Simulation summary

dehydrated a-SiO₂ (1.4 free OH nm⁻², strained and exposed Si), SiH4 adsorbed, surface cell area 1.45 nm² / transition-state theory on rev-vdW-DF2//r2SCAN+rVV10 (remark: not checked against measurements; one patch of a glass that a learned potential made; the slab has a lower form) / k_B T² d ln k_des/dT for molecular desorption at 250 °C 0.19 eV / log10(k_des/s⁻¹) for molecular desorption at 150 °C 11.6 / log10(k_des/s⁻¹) for molecular desorption at 250 °C 12.1 / log10(k_des/s⁻¹) for molecular desorption at 350 °C 12.4 / log10(k_des/s⁻¹) for molecular desorption at 450 °C 12.6